zinc monoselenide (space group P6₃/mmc) | LDA | density of states within about 0.2 eV of the Fermi level 0.172 states/eV per atom | mean Fermi velocity 3.625 10⁵ m/s
LiSr2AgO4 (space group P4/mmm) | B3PW91 | calculated band gap 2.5 eV
Sc₂Ca₆O (space group Fm3̄m) | GGA-PBEsol | Poisson's ratio (Hill average) 0.353
TaHf₃SiGe (space group Aem2) | PET-OMat-S (machine-learned potential) | shear modulus (Hill average) 97.88 GPa | Young's modulus (Hill average) 240.5 GPa | highest zone-centre vibration of the computed cell 352.8 cm⁻¹ | energy relative to the C2 order -3.807 meV/atom | Poisson's ratio (Hill average) 0.228 | longitudinal speed of sound in a polycrystal 4.752 km/s